{"compound": "SnTiSr2O6", "space_group": "C2/m, no. 12", "method": "MACE-MPA-0 (machine-learned potential)", "ΔH_f [eV/atom]": -2.8}
{"compound": "Hf2S2SeTe", "space_group": "P3m1, no. 156", "method": "LDA+SOC", "remark": "doubtful: it includes the strain energy of another functional's geometry", "ΔH_f [eV/atom]": -1.4}
{"compound": "ZnPd2Zr", "space_group": "P63/mmc, no. 194", "method": "r2SCAN+rVV10", "density of states within about 0.2 eV of the Fermi energy [states/eV per atom]": 0.506}
{"compound": "Sc2Zn", "space_group": "I4/mmm", "method": "LDA", "remark": "without LO-TO splitting", "top zone-centre optical mode [1/cm]": 188}
{"compound": "CdMgTe2", "space_group": "P-4m2, no. 115", "system": "pressure: 1.5 GPa", "method": "GGA-PBEsol", "frequency of the lowest Γ-point optical mode (negative values denote imaginary frequencies) [1/cm]": 37.13, "lattice thermal conductivity parallel to c (300 K) [W m-1 K-1]": 3.304}
{"compound": "HgCdS2", "space_group": "R3m, no. 160", "system": "pressure: 1.5 GPa", "method": "HISS", "remark": "without LO-TO splitting", "top zone-centre optical mode [1/cm]": 316}
{"compound": "NbZrBa2O6", "space_group": "Fm-3m, no. 225", "system": "pressure: 2 GPa", "method": "r²SCAN", "volume per atom [Å³ per atom]": 14}
{"compound": "W2ZrSi2", "space_group": "P4/mbm, no. 127", "method": "BEEF-vdW", "density of states within about 0.2 eV of the Fermi energy [states/eV per atom]": 0.645}
{"compound": "SnAu2", "space_group": "Cmc21, no. 36", "method": "PET-OMat-S (machine-learned potential)", "volume per atom [Å³ per atom]": 21}
{"compound": "L12 GaFe3", "system": "+2% isotropic strain within the (001) plane", "method": "HSE03", "theoretical bandgap energy [eV]": 0.0}
{"compound": "ZnAg2SiS2Te2", "space_group": "Fmm2, no. 42", "method": "rev-vdW-DF2", "ΔH_f [eV/atom]": -0.3}
{"compound": "Al2InScN4", "space_group": "P2/m, no. 10", "method": "GGA-PBEsol", "remark": "without LO-TO splitting", "top zone-centre optical mode [1/cm]": 657}
{"compound": "UAg2O4", "space_group": "I4/mmm, no. 139", "method": "GGA-PBEsol", "remark": "doubtful: two programs disagree under PBEsol; without LO-TO splitting", "top zone-centre optical mode [1/cm]": 717}
{"compound": "AlVTi2C2", "space_group": "P3m1, no. 156", "method": "GGA-PBEsol", "elastic stiffness constant C33 [GPa]": 318.2, "elastic stiffness constant C44 [GPa]": 144.7, "Poisson's ratio (Voigt–Reuss–Hill average)": 0.190, "longitudinal sound velocity v_l (polycrystalline) [km s⁻¹]": 8.849, "transverse elastic wave velocity in the polycrystal [km s⁻¹]": 5.474, "Debye temperature from elastic constants [K]": 789.0}
{"compound": "Ba2H3Br", "space_group": "P-3m1, no. 164", "method": "GGA-PBEsol", "remark": "without LO-TO splitting", "top zone-centre optical mode [1/cm]": 898}
{"compound": "PbO2", "space_group": "Pnnm", "system": "at 4.5 GPa", "method": "WC", "theoretical E_g^dir [eV]": 0.466}
{"compound": "HfRb2Cl2I4", "space_group": "C2/m, no. 12", "system": "uniaxially strained by -1% along [100]", "method": "GGA-PBEsol", "remark": "without LO-TO splitting", "top zone-centre optical mode [1/cm]": 292}
{"compound": "Nb2TaSi2", "space_group": "P4/mbm, no. 127", "method": "PET-MAD-S 1.6 (machine-learned potential)", "volume per atom [Å³ per atom]": 16}
{"compound": "GaPt2Ti", "space_group": "P63/mmc, no. 194", "method": "HSEsol", "density of states within about 0.2 eV of the Fermi energy [states/eV per atom]": 0.319}
{"compound": "ZnIn3AsS4", "space_group": "P1", "method": "HSE06", "theoretical E_g^dir [eV]": 2.157, "directionally averaged hole effective mass (harmonic mean) [mₑ]": 0.477, "Hill shear modulus [GPa]": 19.80, "Young's modulus (Voigt–Reuss–Hill average) [GPa]": 49.15, "Poisson's ratio (Voigt–Reuss–Hill average)": 0.241, "longitudinal sound velocity v_l (polycrystalline) [km s⁻¹]": 3.658}
{"compound": "Hg2Cd3SeTe4", "space_group": "R3m, no. 160", "method": "GGA-PBEsol", "ΔH_f [eV/atom]": -0.3}
{"compound": "KClF2", "space_group": "P63/mmc", "method": "GGA-PBEsol", "direction-averaged optical dielectric constant": 2.086, "static refractive index n(0) averaged over directions": 1.444, "signed birefringence (n_ε − n_ω)": 0.265}
{"compound": "2H-aluminium nitride", "system": "[0001]–[11-20] shear strain: +3.38%", "method": "LDA", "direction-averaged optical dielectric constant": 4.470, "static refractive index n(0) averaged over directions": 2.114, "experiment": "unstrained AlN (P63mc): electronic permittivity = 4.6, refractive index = 2.15 (infrared)"}
{"compound": "InZnTlCl6", "space_group": "P312, no. 149", "method": "r²SCAN", "theoretical bandgap energy [eV]": 3.7}
{"compound": "RhIrSrS6", "space_group": "P312, no. 149", "method": "LDA", "ΔH_f [eV/atom]": -0.7}
{"compound": "Sc2ZnIn", "space_group": "P4/mmm", "method": "HSE06", "elastic stiffness constant C13 [GPa]": 63.30, "elastic stiffness constant C33 [GPa]": 101.0, "elastic stiffness constant C44 [GPa]": 77.33, "Poisson's ratio (Voigt–Reuss–Hill average)": 0.249, "longitudinal sound velocity v_l (polycrystalline) [km s⁻¹]": 5.007, "transverse elastic wave velocity in the polycrystal [km s⁻¹]": 2.893}
{"compound": "Al5W", "space_group": "R32, no. 155", "system": "uniaxially strained by +1.2% along [1-100]", "method": "SCAN", "density of states within about 0.2 eV of the Fermi energy [states/eV per atom]": 0.248}
{"compound": "Cd5MgS6", "space_group": "R3, no. 146", "system": "using the MgCd5Se6 cell parameters", "method": "r²SCAN", "remark": "without LO-TO splitting", "top zone-centre optical mode [1/cm]": 252}
{"compound": "AlNi2Nb", "space_group": "P63/mmc, no. 194", "method": "r²SCAN", "unit cell dimension a [Å]": 4.019, "unit-cell edge length c [Å]": 7.669, "ρ_calc [g/cm^3]": 7.348, "mean nearest-neighbour (NN) spacing [Å]": 2.451}
{"compound": "ZnZr5", "space_group": "P-62m, no. 189", "system": "[1-100]–[11-20] shear strain: +0.75%", "method": "HSE06", "density of states within about 0.2 eV of the Fermi energy [states/eV per atom]": 0.540, "total energy per atom referenced to zero strain [meV per atom]": 0.212, "shear stress σ_s [GPa]": 0.415}
{"compound": "CdLiCsO2", "space_group": "P3m1, no. 156", "method": "r2SCAN0+SOC", "theoretical E_g^dir [eV]": 3.757}
{"compound": "InYS3", "space_group": "R3c, no. 161", "method": "r²SCAN", "conduction-band effective mass [mₑ]": 0.50}